Relaxed structures from a DFT study of Si2Cl6 adsorbed on bare Si0.5Ge0.5(100), with buckled dimers (p(2×2))

They can include metastable forms and reference structures, such as a clean host or a free molecule. Learned potentials proposed many of the starting structures, and made any amorphous part.

A slab (Cl6Ge28H16Si30), relaxed in r2SCAN+rVV10 with the first 32 atoms held:
80
Lattice="11.0667 0 0 0 11.0667 0 0 0 31" pbc="T T F"
H 3.598 0.842 5.015
H 9.121 0.841 5.006
H 4.704 1.916 5.021
H 10.257 1.954 5.036
H 0.807 3.582 5.037
H 6.372 3.599 5.017
H 1.93 4.685 5.029
H 7.483 4.721 5.046
H 9.133 6.326 5.044
H 3.584 6.371 5
H 4.724 7.489 5.036
H 10.237 7.505 5.044
H 0.831 9.102 5.049
H 6.342 9.119 5.042
H 1.928 10.234 5.017
H 7.467 10.225 5.018
Ge 2.767 0 5.959
Ge 8.3 0 5.959
Si 0 2.767 5.959
Ge 5.533 2.767 5.959
Ge 2.767 5.533 5.959
Si 8.3 5.533 5.959
Si 0 8.3 5.959
Si 5.533 8.3 5.959
Si 1.383 1.383 7.343
Ge 6.917 1.383 7.343
Si 4.15 4.15 7.343
Ge 9.683 4.15 7.343
Si 1.383 6.917 7.343
Si 6.917 6.917 7.343
Ge 4.15 9.683 7.343
Ge 9.683 9.683 7.343
Si 2.723 2.82 8.672
Si 0.046 5.519 8.7
Ge 5.525 5.538 8.71
Ge 2.767 8.259 8.748
Si 8.242 8.324 8.681
Si 5.542 11.064 8.728
Ge 0.017 0.019 8.769
Ge 8.344 2.718 8.785
Ge 4.098 1.408 10.009
Si 6.938 4.168 10.018
Ge 9.662 6.934 9.961
Si 1.366 4.136 10.127
Si 1.435 9.687 10.079
Si 9.728 1.366 10.227
Ge 4.176 6.906 10.243
Ge 6.884 9.665 10.177
Si 8.259 5.566 11.296
Ge 5.581 2.803 11.386
Ge 0 8.304 11.407
Si 2.787 11.053 11.405
Si 0.068 2.73 11.542
Ge 2.732 5.477 11.634
Ge 8.369 11.005 11.637
Si 5.524 8.312 11.671
Ge 9.663 4.238 12.723
Si 1.472 1.315 12.865
Ge 6.879 1.409 12.91
Si 7.033 6.881 12.85
Si 4.04 9.735 12.905
Ge 4.036 3.927 13.045
Ge 1.44 7.049 13.036
Si 9.656 9.476 12.994
Si 0.637 10.355 13.648
Si 6.087 4.904 13.671
Si 10.387 6.269 13.712
Si 4.914 0.571 13.978
Ge 7.88 3.298 14.121
Ge 8.651 7.806 14.52
Ge 2.377 8.846 14.52
Ge 3.075 2.18 14.569
Cl 10.812 3.484 15.773
Cl 5.711 10.921 15.971
Cl 9.618 0.617 16.127
Si 8.854 2.583 16.214
Si 6.744 1.633 17.086
Cl 5.184 2.977 17.17
Cl 8.694 3.613 18.038
Cl 6.825 0.648 18.879

A slab (Cl6Ge28H16Si30), relaxed in r2SCAN+rVV10 with the first 32 atoms held:
80
Lattice="11.0667 0 0 0 11.0667 0 0 0 31" pbc="T T F"
H 3.598 0.842 5.015
H 9.121 0.841 5.006
H 4.704 1.916 5.021
H 10.257 1.954 5.036
H 0.807 3.582 5.037
H 6.372 3.599 5.017
H 1.93 4.685 5.029
H 7.483 4.721 5.046
H 9.133 6.326 5.044
H 3.584 6.371 5
H 4.724 7.489 5.036
H 10.237 7.505 5.044
H 0.831 9.102 5.049
H 6.342 9.119 5.042
H 1.928 10.234 5.017
H 7.467 10.225 5.018
Ge 2.767 0 5.959
Ge 8.3 0 5.959
Si 0 2.767 5.959
Ge 5.533 2.767 5.959
Ge 2.767 5.533 5.959
Si 8.3 5.533 5.959
Si 0 8.3 5.959
Si 5.533 8.3 5.959
Si 1.383 1.383 7.343
Ge 6.917 1.383 7.343
Si 4.15 4.15 7.343
Ge 9.683 4.15 7.343
Si 1.383 6.917 7.343
Si 6.917 6.917 7.343
Ge 4.15 9.683 7.343
Ge 9.683 9.683 7.343
Si 2.71 2.83 8.672
Si 0.042 5.521 8.701
Ge 5.547 5.515 8.725
Ge 2.772 8.254 8.739
Si 8.242 8.325 8.685
Si 5.535 11.063 8.72
Ge 0.008 0.028 8.765
Ge 8.349 2.72 8.786
Ge 4.079 1.398 9.986
Ge 9.628 6.897 9.968
Si 6.945 4.128 10.063
Si 1.357 4.15 10.139
Si 1.408 9.664 10.05
Si 9.738 1.388 10.233
Ge 4.189 6.905 10.224
Ge 6.892 9.689 10.172
Ge 5.529 2.759 11.412
Si 8.265 5.535 11.364
Ge 11.04 8.292 11.378
Si 2.746 11.044 11.366
Ge 8.345 0.002 11.637
Si 0.048 2.77 11.576
Ge 2.743 5.496 11.623
Si 5.537 8.317 11.636
Si 4.066 9.753 12.845
Si 1.497 1.357 12.856
Ge 9.627 4.207 12.868
Si 7.011 6.901 12.857
Si 9.675 9.547 12.939
Ge 7.003 1.53 13.037
Ge 4.093 4.005 13.044
Ge 1.478 7.092 13.013
Si 4.878 0.712 13.646
Si 0.659 10.393 13.616
Si 6.204 4.87 13.675
Si 10.433 6.295 13.651
Ge 8.698 7.847 14.396
Ge 3.141 2.208 14.532
Ge 7.919 3.325 14.547
Ge 2.406 8.899 14.495
Cl 5.703 8.766 16.054
Cl 8.804 11.044 16.221
Cl 7.427 6.086 17.134
Cl 10.771 8.475 17.136
Si 7.077 8.081 17.412
Si 9.003 9.439 17.479
Cl 6.174 8.241 19.239
Cl 9.142 10.207 19.366

A slab (Cl6Ge28H16Si30), relaxed in r2SCAN+rVV10 with the first 32 atoms held:
80
Lattice="11.0667 0 0 0 11.0667 0 0 0 31" pbc="T T F"
H 3.598 0.842 5.015
H 9.121 0.841 5.006
H 4.704 1.916 5.021
H 10.257 1.954 5.036
H 0.807 3.582 5.037
H 6.372 3.599 5.017
H 1.93 4.685 5.029
H 7.483 4.721 5.046
H 9.133 6.326 5.044
H 3.584 6.371 5
H 4.724 7.489 5.036
H 10.237 7.505 5.044
H 0.831 9.102 5.049
H 6.342 9.119 5.042
H 1.928 10.234 5.017
H 7.467 10.225 5.018
Ge 2.767 0 5.959
Ge 8.3 0 5.959
Si 0 2.767 5.959
Ge 5.533 2.767 5.959
Ge 2.767 5.533 5.959
Si 8.3 5.533 5.959
Si 0 8.3 5.959
Si 5.533 8.3 5.959
Si 1.383 1.383 7.343
Ge 6.917 1.383 7.343
Si 4.15 4.15 7.343
Ge 9.683 4.15 7.343
Si 1.383 6.917 7.343
Si 6.917 6.917 7.343
Ge 4.15 9.683 7.343
Ge 9.683 9.683 7.343
Si 2.712 2.828 8.671
Si 0.04 5.527 8.703
Ge 5.547 5.513 8.726
Ge 2.772 8.254 8.737
Si 8.241 8.326 8.687
Si 5.542 11.06 8.717
Ge 0.009 0.033 8.763
Ge 8.345 2.717 8.787
Ge 4.098 1.403 9.978
Ge 9.637 6.915 9.978
Si 1.42 9.679 10.043
Si 1.352 4.146 10.133
Si 6.952 4.133 10.068
Si 9.729 1.38 10.233
Ge 4.186 6.903 10.223
Ge 6.891 9.686 10.179
Si 2.774 11.049 11.35
Ge 5.53 2.764 11.418
Si 8.277 5.538 11.366
Ge 11.054 8.326 11.384
Si 0.032 2.771 11.566
Ge 2.725 5.503 11.613
Si 5.544 8.301 11.641
Ge 8.353 11.05 11.654
Si 1.465 1.318 12.802
Si 4.062 9.727 12.848
Ge 9.62 4.201 12.878
Si 7.024 6.887 12.868
Ge 7.007 1.525 13.041
Ge 4.071 4.019 13.031
Ge 1.446 7.09 12.997
Si 9.649 9.51 12.99
Si 4.897 0.672 13.64
Si 0.648 10.364 13.623
Si 6.19 4.852 13.659
Si 10.395 6.302 13.664
Ge 3.124 2.174 14.42
Ge 8.668 7.823 14.498
Ge 2.4 8.869 14.503
Ge 7.911 3.327 14.554
Cl 1.408 4.744 16.052
Cl 0.134 1.629 16.326
Cl 5.022 3.308 17.069
Si 1.336 3.042 17.199
Cl 3.675 0.218 17.296
Si 3.458 2.194 17.776
Cl 0.385 3.59 18.921
Cl 3.588 2.289 19.814

A slab (Cl6Ge28H16Si30), relaxed in r2SCAN+rVV10 with the first 32 atoms held:
80
Lattice="11.0667 0 0 0 11.0667 0 0 0 31" pbc="T T F"
H 3.598 0.842 5.015
H 9.121 0.841 5.006
H 4.704 1.916 5.021
H 10.257 1.954 5.036
H 0.807 3.582 5.037
H 6.372 3.599 5.017
H 1.93 4.685 5.029
H 7.483 4.721 5.046
H 9.133 6.326 5.044
H 3.584 6.371 5
H 4.724 7.489 5.036
H 10.237 7.505 5.044
H 0.831 9.102 5.049
H 6.342 9.119 5.042
H 1.928 10.234 5.017
H 7.467 10.225 5.018
Ge 2.767 0 5.959
Ge 8.3 0 5.959
Si 0 2.767 5.959
Ge 5.533 2.767 5.959
Ge 2.767 5.533 5.959
Si 8.3 5.533 5.959
Si 0 8.3 5.959
Si 5.533 8.3 5.959
Si 1.383 1.383 7.343
Ge 6.917 1.383 7.343
Si 4.15 4.15 7.343
Ge 9.683 4.15 7.343
Si 1.383 6.917 7.343
Si 6.917 6.917 7.343
Ge 4.15 9.683 7.343
Ge 9.683 9.683 7.343
Si 2.71 2.824 8.678
Si 0.05 5.515 8.702
Ge 5.543 5.521 8.72
Ge 2.765 8.264 8.742
Si 8.247 8.315 8.686
Si 5.535 11.062 8.72
Ge 0.005 0.038 8.759
Ge 8.348 2.721 8.785
Ge 4.093 1.401 9.993
Si 6.951 4.144 10.05
Ge 9.654 6.907 9.969
Si 1.412 9.697 10.049
Si 9.736 1.387 10.235
Si 1.355 4.138 10.153
Ge 4.172 6.896 10.223
Ge 6.891 9.678 10.169
Si 8.315 5.508 11.342
Ge 5.538 2.78 11.39
Ge 0.018 8.299 11.356
Si 2.765 11.049 11.383
Ge 8.323 0.008 11.633
Si 0.032 2.762 11.599
Ge 2.728 5.5 11.637
Si 5.521 8.314 11.631
Si 6.978 6.822 12.786
Si 1.514 1.366 12.876
Ge 9.575 4.169 12.891
Si 9.744 9.603 12.905
Si 4.032 9.704 12.88
Ge 6.946 1.523 13.013
Ge 4.109 3.993 13.015
Ge 1.376 7.07 12.969
Si 4.835 0.677 13.649
Si 0.746 10.377 13.65
Si 6.204 4.829 13.77
Si 10.605 5.995 14.061
Ge 8.833 7.695 14.066
Ge 3.153 2.228 14.538
Ge 2.396 8.794 14.508
Ge 7.924 3.234 14.586
Cl 0.006 5.479 16.022
Cl 6.759 9.968 15.973
Cl 5.263 6.109 16.157
Si 8.064 8.376 16.195
Si 6.796 6.807 17.392
Cl 9.609 8.962 17.409
Cl 7.896 5.207 17.973
Cl 5.891 7.66 18.997

A slab (Cl6Ge28H16Si30), relaxed in r2SCAN+rVV10 with the first 32 atoms held:
80
Lattice="11.0667 0 0 0 11.0667 0 0 0 31" pbc="T T F"
H 3.598 0.842 5.015
H 9.121 0.841 5.006
H 4.704 1.916 5.021
H 10.257 1.954 5.036
H 0.807 3.582 5.037
H 6.372 3.599 5.017
H 1.93 4.685 5.029
H 7.483 4.721 5.046
H 9.133 6.326 5.044
H 3.584 6.371 5
H 4.724 7.489 5.036
H 10.237 7.505 5.044
H 0.831 9.102 5.049
H 6.342 9.119 5.042
H 1.928 10.234 5.017
H 7.467 10.225 5.018
Ge 2.767 0 5.959
Ge 8.3 0 5.959
Si 0 2.767 5.959
Ge 5.533 2.767 5.959
Ge 2.767 5.533 5.959
Si 8.3 5.533 5.959
Si 0 8.3 5.959
Si 5.533 8.3 5.959
Si 1.383 1.383 7.343
Ge 6.917 1.383 7.343
Si 4.15 4.15 7.343
Ge 9.683 4.15 7.343
Si 1.383 6.917 7.343
Si 6.917 6.917 7.343
Ge 4.15 9.683 7.343
Ge 9.683 9.683 7.343
Si 2.715 2.817 8.672
Si 0.037 5.525 8.704
Ge 5.542 5.525 8.718
Ge 2.77 8.259 8.738
Si 8.242 8.322 8.693
Si 5.549 11.051 8.718
Ge 0.006 0.034 8.762
Ge 8.342 2.726 8.789
Ge 4.106 1.394 9.976
Ge 9.641 6.912 9.987
Si 1.413 9.681 10.044
Si 1.354 4.137 10.13
Si 6.947 4.158 10.056
Si 9.72 1.375 10.235
Ge 4.188 6.91 10.225
Ge 6.895 9.68 10.194
Si 2.801 11.018 11.343
Ge 5.57 2.751 11.367
Si 8.275 5.539 11.378
Ge 11.053 8.323 11.379
Si 0.022 2.774 11.566
Ge 2.708 5.514 11.602
Si 5.532 8.304 11.666
Ge 8.346 11.062 11.671
Si 1.447 1.273 12.763
Ge 4.181 4.085 12.95
Ge 9.59 4.172 12.898
Si 7.052 6.921 12.894
Si 4.025 9.711 12.876
Ge 6.917 1.52 12.987
Ge 1.415 7.075 13.001
Si 9.687 9.518 12.966
Si 6.294 4.861 13.696
Si 10.368 6.28 13.665
Si 0.658 10.361 13.753
Si 5.072 0.403 14.039
Ge 3.293 2.093 14.084
Ge 8.699 7.858 14.499
Ge 2.42 8.795 14.538
Ge 7.908 3.238 14.558
Cl 1.192 4.336 15.978
Cl 5.539 10.925 15.995
Cl 10.768 0.433 16.07
Si 2.489 2.741 16.21
Si 1.2 1.151 17.355
Cl 3.998 3.292 17.482
Cl 2.3 10.627 17.956
Cl 0.215 1.967 18.932

A slab (Cl6Ge28H16Si30), relaxed in r2SCAN+rVV10 with the first 32 atoms held:
80
Lattice="11.0667 0 0 0 11.0667 0 0 0 31" pbc="T T F"
H 3.598 0.842 5.015
H 9.121 0.841 5.006
H 4.704 1.916 5.021
H 10.257 1.954 5.036
H 0.807 3.582 5.037
H 6.372 3.599 5.017
H 1.93 4.685 5.029
H 7.483 4.721 5.046
H 9.133 6.326 5.044
H 3.584 6.371 5
H 4.724 7.489 5.036
H 10.237 7.505 5.044
H 0.831 9.102 5.049
H 6.342 9.119 5.042
H 1.928 10.234 5.017
H 7.467 10.225 5.018
Ge 2.767 0 5.959
Ge 8.3 0 5.959
Si 0 2.767 5.959
Ge 5.533 2.767 5.959
Ge 2.767 5.533 5.959
Si 8.3 5.533 5.959
Si 0 8.3 5.959
Si 5.533 8.3 5.959
Si 1.383 1.383 7.343
Ge 6.917 1.383 7.343
Si 4.15 4.15 7.343
Ge 9.683 4.15 7.343
Si 1.383 6.917 7.343
Si 6.917 6.917 7.343
Ge 4.15 9.683 7.343
Ge 9.683 9.683 7.343
Si 2.71 2.824 8.677
Si 0.05 5.515 8.702
Ge 5.543 5.521 8.72
Ge 2.765 8.263 8.742
Si 8.247 8.315 8.685
Si 5.535 11.062 8.72
Ge 0.006 0.038 8.759
Ge 8.348 2.721 8.785
Ge 4.094 1.404 9.993
Ge 9.655 6.909 9.968
Si 1.413 9.697 10.049
Si 6.952 4.145 10.05
Si 9.736 1.387 10.235
Si 1.355 4.138 10.153
Ge 4.172 6.896 10.223
Ge 6.891 9.677 10.169
Si 8.317 5.509 11.342
Ge 5.541 2.78 11.392
Ge 0.019 8.3 11.356
Si 2.766 11.051 11.382
Ge 8.323 0.006 11.633
Si 0.033 2.761 11.599
Ge 2.728 5.498 11.637
Si 5.522 8.313 11.631
Si 6.978 6.819 12.787
Si 1.513 1.363 12.875
Ge 9.577 4.169 12.89
Si 9.742 9.599 12.906
Si 4.032 9.704 12.878
Ge 6.947 1.519 13.012
Ge 4.104 3.991 13.019
Ge 1.376 7.07 12.968
Si 4.835 0.675 13.65
Si 0.744 10.373 13.651
Si 6.205 4.819 13.759
Si 10.606 5.994 14.061
Ge 8.831 7.692 14.07
Ge 3.15 2.223 14.54
Ge 2.397 8.793 14.508
Ge 7.924 3.233 14.582
Cl 0.013 5.478 16.02
Cl 6.744 9.96 15.968
Cl 5.28 6.098 16.198
Si 8.064 8.38 16.198
Si 6.816 6.81 17.413
Cl 9.614 8.99 17.393
Cl 7.94 5.224 17.987
Cl 5.928 7.663 19.028
